Computed values

With PBEsol, we obtain for YAuO2 [R-3m] a mean atomic volume of 16 A^3/atom.